Computed values

Within r²SCAN+rVV10, an unsupported 2-cation-layer HfO₂ (001) slab cleaved from the tetragonal P42/nmc phase (reference cell for hkl: 3.6 × 3.6 × 5.2 Å, adsorbate loading per face: 2 H₂O per 25 Å²) (remark: not checked against measurements; it may have no barrier to the lower form; only metastable) is found to have a longitudinal surface stress along the 5.04 Å edge of the surface cell (negative if compressive) of -2.07 N/m, a surface stress σs perpendicular to the 5.04 Å cell vector (negative if compressive) of -0.73 N/m and a magnitude of the surface shear stress along the 5.04 Å cell edge of 0.94 N/m.